PET-MAD-S 1.6 (machine-learned potential) run on CsAlTe2 [C2/c] (remark: without LO-TO splitting) finished: top optical phonon = 363 cm⁻¹
PBEsol run on TaMo3 [P4/nmm], (100) slab, 9.5-Å-thick slab finished: calculated band gap = 0.00 eV
HSE06+D3 run on ordered HfS1.25Se0.25Te0.5 [Pm], sheet, 1L nanosheet finished: calculated band gap = 0.59 eV
BLYP+D3(BJ) run on ordered RbMg0.5Cd0.5F3 [Fm-3m] (remark: doubtful) finished: hole mass (harmonic mean over directions) = 2.628 m_e
BEEF-vdW run on AuSnAs [P3m1] finished: density of states within about 0.2 eV of the Fermi level = 0.491 states/eV per atom, mean Fermi velocity = 8.996 10⁵ m/s
r²SCAN run on CaScInO4 [Cmc21] finished: calculated band gap = 4.02 eV
HSE06 run on MgAg2TiS4 [I-4], (100) surface, 5.6 Å film finished: calculated smallest direct gap = 2.880 eV
r²SCAN run on CoNiCu2 [P3m1], (11-20) slab, 7.4-Å-thick slab finished: density of states within about 0.2 eV of the Fermi level = 0.603 states/eV per atom, spin polarisation near the Fermi level = -39.50 %, largest spin moment on one atom = 2.124 μB
r²SCAN run on Hf3Zr4N7 [C2/m], neutral hydrogen interstitial defect (H_i), 42-atom host supercell, chemical potentials taken from the elemental phases finished: defect formation energy = 1.29 eV
HSE06 run on Zr3TiO8 [Cmmm], (100) surface, 10.1 Å film finished: calculated smallest direct gap = 4.003 eV
PBEsol run on CuMoO4-III, (100) slab, 13.9-Å-thick slab (remark: not the ground state) finished: net moment = 0.05 μB per atom
HISS run on ordered HfS0.5Se1.5 [Pmn21], sheet, 1L nanosheet finished: mean electron mass = 0.35 electron masses
PBEsol+SOC run on PdNi4, (100) film, about 7 Å thick ({211} on the underlying cubic axes) finished: density of states within about 0.2 eV of the Fermi level = 1.737 states/eV per atom, largest spin moment on one atom = 0.746 μB, largest orbital moment on one atom, in size = 0.098 μB
LDA run on Pd2PtSn2 [Cmc21], (100) slab, 8.6-Å-thick slab (remark: doubtful: it includes the strain energy of another functional's geometry) finished: surface energy = 1.55 J/m²
PBEsol run on Hf3Ti2NbCoSb2 [Amm2] finished: bulk modulus = 141 GPa
PBEsol run on B1 InP, substitutional calcium impurity at the indium site (Ca_In), 1 in every 16 substituted finished: substitution energy = -1.77 eV
PBEsol run on Sc4Ru3Co [I4/mmm] finished: elastic constant C33 = 256.2 GPa, elastic constant C44 = 50.97 GPa, Poisson's ratio (Hill average) = 0.319, longitudinal speed of sound in a polycrystal = 5.667 km/s, transverse speed of sound in a polycrystal = 2.925 km/s, elastic Debye temperature = 390.5 K
LDA run on Ti6PdSb2 [P31m], neutral Sb vacancy, 27-atom cell, from the pure elements (remark: doubtful: it includes the strain energy of another functional's geometry) finished: defect formation energy = 4.57 eV
optB86b-vdW run on Cu2TaNb3Sb6 [Fmm2] (remark: doubtful: it includes the strain energy of another functional's geometry) finished: energy of mixing from CuNb2Sb3 and CuTa2Sb3 in the P-4m2 structure = -0.902 meV/atom
r²SCAN run on alpha-WO3 [P4/nmm], substitutional iron impurity at the tungsten site (Fe_W), x_Fe = 12.5% finished: reflectance at 589 nm = 19.87 %, refractive index at 589 nm = 2.566, refractive index at 193 nm = 0.889, extinction coefficient at 193 nm = 1.427
TM run on Ti6ZnGa [Pm-3], substitutional germanium impurity at the gallium site (Ge_Ga), 1 in every 4 substituted finished: density of states within about 0.4 eV of the Fermi level = 1.202 states/eV per atom
HSE06 run on Cr3Fe3GeAs2 [P31m], Mn substituting for Fe, 1 in 9 (remark: doubtful: the cell isn't fully relaxed) finished: density of states within about 0.4 eV of the Fermi level = 0.258 states/eV per atom, spin polarisation near the Fermi level = 24.06 %, net spin moment of the cell = 55.9 μB, largest spin moment on one atom = 3.781 μB
WC run on BaPbSn2O6 [Pmm2], neutral barium self-interstitial (Ba_i), 40-atom host supercell, chemical potentials taken from the elemental phases (remark: doubtful: it includes the strain energy of another functional's geometry) finished: defect formation energy = 4.18 eV
r2SCAN+SOC run on Hf3Rh2PdAl3 [P-62m], (10-10) surface, 18.5 Å film finished: work function = 4.10 eV